DFT results

Calculations on hexagonal NiAg9 (space group No. 187) with MACE-MPA-0 (machine-learned potential) yield an elastic stiffness constant C44 of 23.75 GPa, a Poisson's ratio (Voigt–Reuss–Hill average) of 0.344, a polycrystalline longitudinal sound velocity of 3.554 km s⁻¹, a v_t (polycrystal) of 1.732 km s⁻¹ and a Debye temperature from elastic constants of 223.6 K.

Calculations on hexagonal MoPb2 (space group No. 180) with r²SCAN yield an elastic stiffness constant C44 of 47.44 GPa, a Poisson's ratio (Voigt–Reuss–Hill average) of 0.305, a polycrystalline longitudinal sound velocity of 3.533 km s⁻¹, a v_t (polycrystal) of 1.871 km s⁻¹ and a Debye temperature from elastic constants of 222.0 K.

Calculations on trigonal CdHg2SeTe2 (space group No. 156) with PET-OMAD-S+D3(BJ) (machine-learned potential) yield an elastic stiffness constant C44 of 9.33 GPa, a Poisson's ratio (Voigt–Reuss–Hill average) of 0.394, a polycrystalline longitudinal sound velocity of 2.926 km s⁻¹, a v_t (polycrystal) of 1.222 km s⁻¹ and a Debye temperature from elastic constants of 130.6 K.

Calculations on wurtzite InSb (space group No. 186) with DFT-LDA (remark: doubtful) yield an elastic stiffness constant C44 of 17.13 GPa, a Poisson's ratio (Voigt–Reuss–Hill average) of 0.311, a Vickers hardness (empirical model) of 3.025 GPa, a polycrystalline longitudinal sound velocity of 3.542 km s⁻¹, a v_t (polycrystal) of 1.853 km s⁻¹ and a Debye temperature from elastic constants of 191.1 K. When InSb (F-43m) is measured, the microindentation hardness is 225 kgf/mm², the longitudinal speed of sound is 3.8 km/s, the transverse speed of sound is 1.91 km/s (293 K) and the Debye temperature is 203 K. When InSb (sphalerite, F-43m) is measured, the Poisson's ratio is 0.27.

Calculations on rhombohedral InAl3O6 (space group No. 146) with MACE-MPA-0 (machine-learned potential) yield an elastic stiffness constant C44 of 98.89 GPa, a Poisson's ratio (Voigt–Reuss–Hill average) of 0.272, a polycrystalline longitudinal sound velocity of 8.345 km s⁻¹, a v_t (polycrystal) of 4.672 km s⁻¹ and a Debye temperature from elastic constants of 726.0 K.

Calculations on rhombohedral Ta2CGe (space group No. 166) with PET-MAD-S 1.6 (machine-learned potential) yield an elastic stiffness constant C44 of 53.06 GPa, a Poisson's ratio (Voigt–Reuss–Hill average) of 0.324, a polycrystalline longitudinal sound velocity of 4.404 km s⁻¹, a v_t (polycrystal) of 2.245 km s⁻¹ and a Debye temperature from elastic constants of 309.0 K.

With Stillinger-Weber (force field), we obtain for rhombohedral HgCdTe2 (space group No. 160) an elastic stiffness constant C44 of 15.42 GPa, a Poisson's ratio (Voigt–Reuss–Hill average) of 0.323, a polycrystalline longitudinal sound velocity of 3.059 km s⁻¹, a v_t (polycrystal) of 1.565 km s⁻¹ and a Debye temperature from elastic constants of 161.4 K.

Calculations on Ga5NSb4 (space group I-4) with PET-MAD-S 1.6 (machine-learned potential) yield an elastic stiffness constant C44 of 45.10 GPa.